{"formula": "Al₉CrO₁₂(BO₃)₂", "sg": "P1, #1", "xc": "r2SCAN+U", "electron density-of-states effective mass [m₀]": 7.3, "CB effective density of states at 300 K [cm^-3]": 5e+20, "ΔE to next CB (same spin) [eV]": 0.15, "E_CBM(opposite spin) − E_CBM [eV]": 0.41, "valence-band hole effective mass [m₀]": 13, "m_h* (DOS) [m₀]": 7.3}